Computed values

InGaNAs (space group Pmm2) by SCAN => electronic DOS in a window of about ±0.4 eV centered on the Fermi energy 0.199 states/eV per atom
Fe$_{2}$Ni$_{4}$PdPt (space group Pmm2, No. 25), (1,1) superlattice by DFT-PBEsol => density 11.34 g cm⁻³, avg. NN distance r$_{NN}$ 2.502 Å, cell length a 3.605 Å, b-axis length 3.638 Å, c-axis length 7.232 Å, mean interatomic distance between palladium and its 12 nearest neighbouring atoms 2.594 Å
Co2Ni2SiGe3 (space group Pm), 1 + 1 superlattice by DFT-PBE => cell volume per atom 13.1 Å3/atom
Sb$_{2}$SeTe$_{2}$, atomically thin sheet, 2L, θ = 180°, Te atop Se by PBE+D3(BJ) (remark: doubtful) => ionization energy 5.31 eV
ordered In$_{0.5}$Ga$_{0.5}$S, atomically thin sheet, 2L, parallel orientation, S eclipsing S by rev-vdW-DF2 => interlayer binding energy of the bilayer 0.160 J m⁻²
SeTeW, atomically thin sheet, bilayer, 0° twist, Se atop Te by HSE06@PBE => calculated E$_{g}$^dir 1.445 eV
Al$_{2}$AsGa$_{2}$P$_{3}$ (space group Amm2, No. 38), (1,1) superlattice by GW (G0W0@PBE) (remark: doubtful: the step to a band edge, which was taken from another method's bands, may not hold here) => calculated E$_{g}$ 2.04 eV
CNZr$_{2}$ (space group C2/m, No. 12) by DFT-PBEsol => electronic DOS in a window of about ±0.4 eV centered on the Fermi energy 0.258 states/eV per atom
S$_{2}$Ta, atomically thin sheet, 2L, parallel orientation, S eclipsing S by rev-vdW-DF2 => WF 6.16 eV
B2 AgLi by SevenNet-0 (machine-learned potential) => formation enthalpy -0.22 eV atom⁻¹
AlC$_{2}$GaNb$_{4}$ (space group P$\bar{6}$m2, No. 187), (1,1) superlattice by DFT-PBE => cell volume per atom 14.6 Å3/atom
PbSSnTe (space group Pm, No. 6), (4,4) superlattice by MACE-MPA-0 (machine-learned potential) => cell volume per atom 32.2 Å3/atom